Calculated properties

dissociation of adsorbed H2 into 2 H adatoms on Ru(0001) with C2H5 preadsorbed at 3.9 nm⁻², 1.02 nm² cell; optB88-vdW//rev-vdW-DF2 (remark: the same calculation in rev-vdW-DF2 missed its lab check on clean surfaces' barriers); reverse activation barrier from the separately adsorbed products 0.63 eV; transition-state energy relative to the gas-phase reactant -0.23 eV; coverage-induced shift of the transition-state energy from its clean-surface value, both relative to the gas phase 0.16 eV